Computed values

Ta10Nb3 (space group P-1, No. 2) by DFT-PBEsol => density of states within about 0.4 eV of the Fermi level 1.320 states/eV per atom
Y4ZnSe3 (space group I4/mmm), Cl substituting for Se (site 1 of 2), 1 in 12 by DFT-HSE06 => density of states within about 0.4 eV of the Fermi level 0.341 states/eV per atom
WReS2Te2 (space group Cm, No. 8) by HSE12s => density of states within about 0.4 eV of the Fermi level 0.132 states/eV per atom
Ti4Cu2O (space group Fd-3m, No. 227), Cr_Ti defect (6-fold site), on 1 of 16 sublattice sites by DFT-r2SCAN => density of states within about 0.4 eV of the Fermi level 0.736 states/eV per atom, spin polarisation near the Fermi level -11.71 %, net spin moment of the cell 9.748 μB, largest spin moment on one atom 2.857 μB
MgScCo4B4 (space group P4/mmm, No. 123) by r2SCAN+rVV10 => density of states within about 0.4 eV of the Fermi level 0.388 states/eV per atom
Rh2NiAl3 (space group P4/mmm), neutral Al vacancy (8-fold site), 24-atom cell by DFT (LDA) => density of states within about 0.4 eV of the Fermi level 0.341 states/eV per atom
Ag2AuSn4 (space group C2/m, No. 12) by DFT-PBEsol => density of states within about 0.4 eV of the Fermi level 0.398 states/eV per atom
Sn3CuAg2 (space group R-3c, No. 167) by r2SCAN+SOC => density of states within about 0.4 eV of the Fermi level 0.356 states/eV per atom, energy of mixing from SnCu and SnAg in the P63/mmc structure 29.75 meV/atom
NiAs-type AlAs (space group P63/mmc), Se substituting for Al, 1 in 18 by OFR2 => density of states within about 0.4 eV of the Fermi level 0.223 states/eV per atom
Y3RhSi3 (space group P-1), neutral Y interstitial, 28-atom cell by BEEF-vdW => density of states within about 0.4 eV of the Fermi level 0.542 states/eV per atom
Ca2Ir3NiGe4 (space group C222, No. 21) by DFT-PBEsol => density of states within about 0.4 eV of the Fermi level 0.544 states/eV per atom
NiAgAl3 (space group R3m, No. 160) by HISS => density of states within about 0.4 eV of the Fermi level 0.326 states/eV per atom
ZrS (zirconium monosulfide) (space group P4/nmm, No. 129), Lu_Zr defect, on 1 of 16 sublattice sites by SCAN+rVV10 => density of states within about 0.4 eV of the Fermi level 0.566 states/eV per atom
La2Ag3CuAl4 (space group P-4m2, No. 115), Ga_Al defect (site 2 of 3), x_Ga = 5% by DFT-r2SCAN => density of states within about 0.4 eV of the Fermi level 0.584 states/eV per atom
K2TaSnO6 (space group Fm-3m, No. 225), In_Sn defect, on 1 of 4 sublattice sites by OFR2 => density of states within about 0.4 eV of the Fermi level 0.610 states/eV per atom
Mn2FePdNi2 (space group P4mm, No. 99) by DFT-PBEsol => density of states within about 0.4 eV of the Fermi level 0.857 states/eV per atom, spin polarisation near the Fermi level -37.41 %, largest spin moment on one atom 3.552 μB
Zr2PdAl3 (space group R-3m, No. 166) by HISS => density of states within about 0.4 eV of the Fermi level 0.587 states/eV per atom
W3Mo3Al2 (space group Pmm2, No. 25) by r2SCAN+SOC => density of states within about 0.4 eV of the Fermi level 0.403 states/eV per atom
Ca2Pt4Zn3Ga (space group P-4m2, No. 115), neutral V_Ca defect, 30-atom supercell by DFT-r2SCAN => density of states within about 0.4 eV of the Fermi level 0.301 states/eV per atom
TiCo2Al (space group P4/mmm), Nb substituting for Ti, 1 in 8 by DFT-r2SCAN => density of states within about 0.4 eV of the Fermi level 0.338 states/eV per atom, spin polarisation near the Fermi level 85.22 %, net spin moment of the cell 9.199 μB, largest spin moment on one atom 0.923 μB
WFe4Zn (space group F-43m, No. 216), Au_Fe defect, on 1 of 16 sublattice sites by DFT-HSE06 => density of states within about 0.4 eV of the Fermi level 0.389 states/eV per atom, spin polarisation near the Fermi level 2.61 %, net spin moment of the cell 35.45 μB, largest spin moment on one atom 3.011 μB
Ir2CuZn5 (space group I4/mmm) by DFT-PBEsol (remark: doubtful) => density of states within about 0.4 eV of the Fermi level 0.343 states/eV per atom
Zr4PtAg (space group P4/mmm, No. 123) by r2SCAN+SOC => density of states within about 0.4 eV of the Fermi level 0.590 states/eV per atom
Sc6Al2N (space group Fm-3m, No. 225) by N12 => density of states within about 0.4 eV of the Fermi level 0.834 states/eV per atom